We ran GGA-PBEsol on Sr2CAs2ClBr [Cm, #8] (-1% uniaxial strain along [010]) and found that its E(ε) − E(0) is 0.173 meV atom⁻¹ and its stress along the uniaxial loading direction (positive for tension) is -0.194 GPa.
We ran HSE on RbGaH4 [F-43m, #216] (-0.5% biaxial strain in the (111) plane) and found that its calculated min. direct gap is 6.067 eV.
We ran r²SCAN on ZrTaFeAl3 [R3m] (remark: without LO-TO splitting) and found that its highest-frequency Γ mode without LO–TO splitting is 520 cm-1.
When Fe3PbSi2 [P-6m2] is calculated with r²SCAN (remark: without LO-TO splitting), the highest-frequency Γ mode without LO–TO splitting is 317 cm-1.
We ran WC on Hf2WRu [P4/mmm] and found that its density of states within about 0.2 eV of the Fermi energy is 0.780 states/eV per atom and its average electron speed at the Fermi level is 5.365 10⁵ m/s.
We ran r²SCAN on rock-salt MgSe [Fm-3m] (+1.2% uniaxial strain along [001]) and found that its mean atomic volume is 20.6 A^3/atom.
When Al3BP3As [Pmm2, #25] (-0.5% biaxial strain in the (001) plane) is calculated with MGGAC, the calculated band gap is 1.46 eV.
We ran GGA-PBEsol on MgSnPSb [I212121] (remark: without LO-TO splitting) and found that its highest-frequency Γ mode without LO–TO splitting is 329 cm-1.